First-principles data

[SevenNet-l3i5 (machine-learned potential)] Sr2PdNiAs4 [Amm2]: frequency of the lowest Γ-point optical mode (negative values denote imaginary frequencies) = 59.50 1/cm
[SCAN+rVV10] SrScAgSeTe2 [Cmcm], neutral O in an interstitial position, relative to the pure elements, supercell of 36 atoms (remark: doubtful: it includes the strain energy of another functional's geometry): formation energy E_f = -2.1 eV
[DFT-r2SCAN] ErZn, slab model of the (110) surface, approx. thickness 7 Å, La instead of the outermost Er: net spin moment = 0.5 μB/atom
[DFT-r2SCAN] CaLaZn(110) slab [I4mm], 12.7 Å slab: work function φ = 2.9 eV
[GAM] post-perovskite CaIrO3(110) slab, 12.1 Å slab: density of states within about 0.2 eV of the Fermi energy = 0.535 states/eV per atom, spin polarization P close to the Fermi level = -7.92 %
[DFT-r2SCAN] TiPt3Si6(11-20) slab [P3m1], 5.7 Å slab: calculated band-gap energy = 0.0 eV
[rev-vdW-DF2] Nb2PdSi2 [P4/mbm], Hf substituting for Nb, 1 in 12 (remark: doubtful: it includes the strain energy of another functional's geometry): substitution energy = -0.8 eV
[DFT-r2SCAN] Ni2Ge [P63/mmc], Mn substituting for Ge, 1 in 12: substitution energy = 0.3 eV
[HISS] W2Mo13(110) slab [P-1], 8.4 Å slab (remark: doubtful: a label or description may not fit the structure that was computed): density of states within about 0.2 eV of the Fermi energy = 0.562 states/eV per atom
[DFT-HSE06] akimotoite (MgSiO3) [R-3], substitutional Br on the O site, dopant: Br, 16.7%: calculated widest DOS gap near the Fermi level EF = 1.516 eV, calculated HOMO-LUMO energy gap ΔEHL = 1.516 eV, cell spin magnetic moment = 1 μ_B, highest spin magnetic moment among all atomic sites = 0.124 μ_B; vs measured: undoped MgSiO3 (enstatite, Pbca): band gap 8.8 eV (300 K, normal-incidence specular reflectance)
[DFT-r2SCAN] Y6CuSe3S2 [C2/m], (010) surface, 5.9 Å film: density of states within about 0.2 eV of the Fermi energy = 0.555 states/eV per atom
[DFT-PBEsol] ScTi2Ru3 [P4/mmm], neutral Ru vacancy (next to 6 Ru and 8 Ti), 54-atom cell, from the pure elements: formation energy E_f = 2.7 eV
[DFT-PBEsol] Ni6AuZn5 [P2/m], neutral Zn vacancy (next to 2 Au, 8 Ni and 2 Zn), relative to the pure elements, supercell of 24 atoms: formation energy E_f = 2.3 eV
[DFT-r2SCAN] Ga5AlP2Sb4 [P3m1]: a-axis lattice constant = 4.192 Å, c-axis length = 20.51 Å
[WC] Pd2NiAu [P4/mmm], substitutional Ag on the Au site, dopant: Ag, 12.5%: density of states within about 0.4 eV of the Fermi energy = 1.107 states/eV per atom, spin polarization P close to the Fermi level = -54.99 %, cell spin magnetic moment = 10.51 μ_B, highest spin magnetic moment among all atomic sites = 0.882 μ_B
[r2SCAN-L] Ta3W3Si2Ge [P-62m]: formation energy = -0.2 eV atom⁻¹
[TM] Nb2Tl5S4Cl9 [Immm], substitutional Hg on the Tl site (6-fold site), 1-in-10 replacement (remark: doubtful: it includes the strain energy of another functional's geometry): substitution energy = 1.9 eV
[DFT-HSE06] V3WAl2C2 [P3m1], substitutional Mn on the vanadium site (site 3 of 3), 1-in-12 replacement: highest spin magnetic moment among all atomic sites = 3.336 μ_B
[MACE-MPA-0 (machine-learned potential)] HfMn4In [F-43m], substitutional Ta on the Hf site, 1-in-4 replacement: substitution energy = 0.4 eV
[rev-vdW-DF2] ZrPd2Zn2(100) slab [P4/mbm], 11.0 Å slab (remark: doubtful: it includes the strain energy of another functional's geometry): specific surface energy = 1.8 J/m^2
[DFT-PBEsol] Fe2CoPt3(110) slab [P2/m], 9.2 Å slab: calculated band-gap energy = 0.0 eV
[PBEsol+DMFT] scheelite CaWO4, substitutional Mn on the Ca site, dopant: Mn, 12.5%: largest local d moment surviving at long times in the paramagnet = 4.885 μ_B, max. d-shell μ_inst = 4.897 μ_B
[DFT-r2SCAN] Rh6Al2B [Fm-3m], substitutional In on the Al site, 1-in-8 replacement: density of states within about 0.4 eV of the Fermi energy = 0.708 states/eV per atom
[GW (G0W0@r2SCAN)] Bi3SbS2Se2Te2 [Pm]: calculated band-gap energy = 0.7 eV